Simulation summary

cyclo[CCCCHCH] adsorbed on Sc/Si-terminated ScSi(010) (axes c < a < b) was studied in r²SCAN+rVV10//rev-vdW-DF2 (remark: the same calculation in rev-vdW-DF2 missed its lab check), where its E_f (vs. CH4(g), H2(g)) equals 6.70 eV.
Within HSE06-D3//r²SCAN+rVV10, 1,3-dimethylimidazol-2-ylidene adsorbed on amorphous SiO2 with 2.1 OSiMe3 and 2.1 OH per nm² (coverage 0.69 per nm², reacted: C5H9N2 (with H from the surface, unbound)) (remark: not checked against measurements; one small patch, and a learned potential made the glass; the surface is metastable, as it has a lower form; other products may be lower) is found to have a reactive adsorption energy from the gas (negative if exothermic) of -1.60 eV.